Computed values

We ran DFT-HSE06 on monoclinic (P21/c) ZrO2 with Al on 6.25% of the cation sites and compensating vacancies on 1.56% of the O sites, with the dopants filling adjacent cation planes in turn, normal to the polar phase's b axis (stress-free, Zr30Al2O63 cell) (remark: not checked against measurements) and found that its mean optical permittivity is 4.40.
We ran r2SCAN+rVV10 on polar orthorhombic (Pca21) ZrO2 with Bi on 18.8% of the cation sites and compensating vacancies on 4.69% of the O sites (stress-free, one quasi-random Zr26Bi6O61 cell) (remark: not checked against measurements; a more distorted form of the stress-free polar phase is lower) and found that its mean optical permittivity is 5.29.
We ran DFT (LDA) on Al-doped tetragonal (P42/nmc) Hf0.5Zr0.5O2 with Al on 6.25% of cation sites and compensating vacancies on 1.56% of O sites (epitaxially strained to the (001) plane of the polar phase at -3% biaxial strain, in its own lowest-energy orientation, single Hf15Zr15Al2O63 SQS) (remark: not checked against measurements) and found that its mean optical permittivity is 5.26.
When Ba-doped tetragonal (P42/nmc) ZrO2 with Ba on 3.12% of cation sites and compensating vacancies on 1.56% of O sites (epitaxially strained to the (001) plane of the polar phase at +1% biaxial strain, in its own lowest-energy orientation, single Zr31BaO63 SQS) is calculated with r2SCAN+rVV10 (remark: not checked against measurements; the tetragonal cell is distorted, and is tetragonal only on average), the mean optical permittivity is 4.97.
We ran DFT-r2SCAN on monoclinic (P21/c) HfO2 with Zr on 50% of the cation sites, with the dopants filling adjacent cation planes in turn, normal to the polar phase's b axis (stress-free, Hf16Zr16O64 cell) (remark: not checked against measurements) and found that its mean optical permittivity is 4.70.
We ran r2SCAN+rVV10 on Sc-doped tetragonal (P42/nmc) HfO2 with Sc on 6.25% of cation sites and compensating vacancies on 1.56% of O sites (epitaxially strained to the (111) plane of the polar phase at -2% biaxial strain, in its own lowest-energy orientation, single Hf30Sc2O63 SQS) (remark: not checked against measurements; the tetragonal cell is distorted, and is tetragonal only on average) and found that its mean optical permittivity is 4.69.
When samarium-doped Hf0.5Zr0.5O2, monoclinic P21/c polymorph, 6.25% cation-site substitution, 1.56% of O sites vacant as compensation (zero external stress, random alloy modelled by one Hf15Zr15Sm2O63 SQS) is calculated with DFT-r2SCAN (remark: not checked against measurements), the mean optical permittivity is 4.63.
When tetragonal (P42/nmc) ZrO2 with Al on 12.5% of the cation sites, Ti on 6.25% of the cation sites and compensating vacancies on 3.12% of the O sites (stress-free, one quasi-random Zr26Al4Ti2O62 cell) is calculated with r2SCAN+rVV10 (remark: not checked against measurements; the tetragonal cell is distorted, and is tetragonal only on average), the mean optical permittivity is 4.83.
We ran DFT-r2SCAN on t-phase (P42/nmc) HfO2 with Y and Gd dopants on 3.12% and 3.12% of the cation sites and compensating vacancies on 1.56% of the O sublattice (zero external stress, random alloy modelled by one Hf30YGdO63 SQS) (remark: not checked against measurements; the tetragonal cell is distorted, and is tetragonal only on average) and found that its mean optical permittivity is 4.66.
We ran r2SCAN+rVV10 on ZrO2:Y,Mo (12.5 and 6.25 cat%, respectively) in the monoclinic P21/c phase (zero external stress, random alloy modelled by one Zr26Y4Mo2O64 SQS) (remark: not checked against measurements) and found that its mean optical permittivity is 5.02.
We ran r2SCAN+rVV10 on monoclinic (P21/c) HfO2 with Sm on 12.5% of the cation sites and compensating vacancies on 3.12% of the O sites (stress-free, one quasi-random Hf28Sm4O62 cell) (remark: not checked against measurements) and found that its mean optical permittivity is 4.50.
When polar orthorhombic (space group No. 29) ZrO2 co-substituted with Y (6.25% of cation sites) and Gd (6.25% of cation sites) plus compensating O-site vacancies (3.12% of O sites) (zero external stress, random alloy modelled by one Zr28Y2Gd2O62 SQS) is calculated with DFT-PBEsol (remark: not checked against measurements; a more distorted form of the stress-free polar phase is lower), the mean optical permittivity is 5.30.
We ran DFT (LDA) on HfO2 in the monoclinic P21/c phase with cation-site fractions of 3.12% La and 3.12% Sc and a compensating O-site vacancy fraction of 1.56% (zero external stress, random alloy modelled by one Hf30LaScO63 SQS) (remark: not checked against measurements) and found that its mean optical permittivity is 4.97.
When ZrO2 in the tetragonal P42/nmc phase with 3.12% tin substitution on the cation sublattice (zero external stress, random alloy modelled by one Zr31SnO64 SQS) is calculated with DFT-HSE06 (remark: not checked against measurements), the mean optical permittivity is 4.72.
We ran DFT-r2SCAN on Hf0.5Zr0.5O2 in the tetragonal P42/nmc phase with 6.25% cerium substitution on the cation sublattice (epitaxially strained to the (111) plane of the polar phase at -2% biaxial strain, in its own lowest-energy orientation, single Hf15Zr15Ce2O64 SQS) (remark: not checked against measurements; the tetragonal cell is distorted, and is tetragonal only on average) and found that its mean optical permittivity is 4.89.
We ran DFT-HSE06 on HfO2:Lu,Nb (3.12 and 3.12 cat%, respectively) in the monoclinic P21/c phase (zero external stress, random alloy modelled by one Hf30LuNbO64 SQS) (remark: not checked against measurements) and found that its mean optical permittivity is 4.30.
When tetragonal (P42/nmc) ZrO2 (clamped to the polar phase's (101) plane at +1% biaxial strain, in its own lowest orientation) is calculated with DFT-PBEsol (remark: not checked against measurements), the mean optical permittivity is 5.57.
We ran r2SCAN+rVV10 on Sr-doped tetragonal (P42/nmc) ZrO2 with Sr on 3.12% of cation sites and compensating vacancies on 1.56% of O sites (epitaxially strained to the (111) plane of the polar phase at -2% biaxial strain, in its own lowest-energy orientation, single Zr31SrO63 SQS) (remark: not checked against measurements) and found that its mean optical permittivity is 5.01.
When Ba-doped tetragonal (P42/nmc) ZrO2 with Ba on 6.25% of cation sites and compensating vacancies on 3.12% of O sites (zero external stress, random alloy modelled by one Zr30Ba2O62 SQS) is calculated with DFT (LDA) (remark: not checked against measurements; the tetragonal cell is distorted, and is tetragonal only on average), the mean optical permittivity is 5.49.
When tetragonal (P42/nmc) HfO2 with Al on 6.25% of the cation sites and compensating vacancies on 1.56% of the O sites (clamped to the polar phase's (111) plane at -3% biaxial strain, in its own lowest orientation, one quasi-random Hf30Al2O63 cell) is calculated with DFT-r2SCAN (remark: not checked against measurements; the tetragonal cell is distorted, and is tetragonal only on average), the mean optical permittivity is 4.51.
We ran DFT-PBEsol on Pca2₁ HfO2 with 6.25% Ca on cation sites, compensated by vacancies on 3.12% of O sites (zero external stress, random alloy modelled by one Hf30Ca2O62 SQS) (remark: not checked against measurements) and found that its mean optical permittivity is 5.00.
We ran DFT-HSE06 on Pca2₁ ZrO2 with 18.8% Dy on cation sites, compensated by vacancies on 4.69% of O sites (zero external stress, random alloy modelled by one Zr26Dy6O61 SQS) (remark: not checked against measurements; the polar phase is strongly distorted; a more distorted form of the stress-free polar phase is lower) and found that its mean optical permittivity is 4.48.
We ran DFT-HSE06 on polar orthorhombic (Pca21) ZrO2 with Al on 12.5% of the cation sites and F on 6.25% of the anion sites (stress-free, one quasi-random Zr28Al4O60F4 cell) (remark: not checked against measurements; the polar phase is strongly distorted; a more distorted form of the stress-free polar phase is lower; the cell is held, and may deform if free) and found that its mean optical permittivity is 4.35.
When Tm-doped tetragonal (P42/nmc) HfO2 with Tm on 12.5% of cation sites and compensating vacancies on 3.12% of O sites (zero external stress, random alloy modelled by one Hf28Tm4O62 SQS) is calculated with DFT-r2SCAN (remark: not checked against measurements; the tetragonal cell is distorted, and is tetragonal only on average; the cell is held, and may deform if free; nearer to cubic than to tetragonal), the mean optical permittivity is 4.62.
We ran DFT-r2SCAN on Ga-doped tetragonal (P42/nmc) Hf0.5Zr0.5O2 with Ga on 6.25% of cation sites and compensating vacancies on 1.56% of O sites (epitaxially strained to the (111) plane of the polar phase at +2% biaxial strain, in its own lowest-energy orientation, single Hf15Zr15Ga2O63 SQS) (remark: not checked against measurements; the tetragonal cell is distorted, and is tetragonal only on average) and found that its mean optical permittivity is 4.78.
When tetragonal (P42/nmc) HfO2 with Si on 12.5% of the cation sites, with the dopants filling adjacent cation planes in turn, normal to the polar phase's a axis (stress-free, Hf28Si4O64 cell) is calculated with DFT-r2SCAN (remark: not checked against measurements; the tetragonal cell is distorted, and is tetragonal only on average), the mean optical permittivity is 4.51.
When monoclinic (P21/c) ZrO2 with Tm on 12.5% of the cation sites and compensating vacancies on 3.12% of the O sites (stress-free, one quasi-random Zr28Tm4O62 cell) is calculated with DFT (LDA) (remark: not checked against measurements), the mean optical permittivity is 5.07.
When the polar Pca2₁ phase of HfO2 with 3.12 cat.% Y and 3.12 cat.% Ta (zero external stress, random alloy modelled by one Hf30YTaO64 SQS) is calculated with DFT-HSE06 (remark: not checked against measurements), the mean optical permittivity is 4.43.
When Eu-doped tetragonal (P42/nmc) Hf0.5Zr0.5O2 with Eu on 18.8% of cation sites and compensating vacancies on 4.69% of O sites (zero external stress, random alloy modelled by one Hf13Zr13Eu6O61 SQS) is calculated with DFT-r2SCAN (remark: not checked against measurements; the tetragonal cell is distorted, and is tetragonal only on average; nearer to cubic than to tetragonal), the mean optical permittivity is 4.74.
When HfO2 in the tetragonal P42/nmc structure with Sc replacing 12.5% of the cations and F replacing 6.25% of the anions (zero external stress, random alloy modelled by one Hf28Sc4O60F4 SQS) is calculated with DFT-PBEsol (remark: not checked against measurements; the tetragonal cell is distorted, and is tetragonal only on average), the mean optical permittivity is 4.96.
When lead-doped Hf0.5Zr0.5O2, monoclinic P21/c polymorph, 3.12% cation-site substitution, 1.56% of O sites vacant as compensation (zero external stress, random alloy modelled by one Zr16Hf15PbO63 SQS) is calculated with DFT-r2SCAN (remark: not checked against measurements), the mean optical permittivity is 4.78.
When Y-doped tetragonal (P42/nmc) ZrO2 with Y on 6.25% of cation sites and compensating vacancies on 1.56% of O sites (epitaxially strained to the (111) plane of the polar phase at +3% biaxial strain, in its own lowest-energy orientation, single Zr30Y2O63 SQS) is calculated with DFT-r2SCAN (remark: not checked against measurements; the tetragonal cell is distorted, and is tetragonal only on average), the mean optical permittivity is 4.87.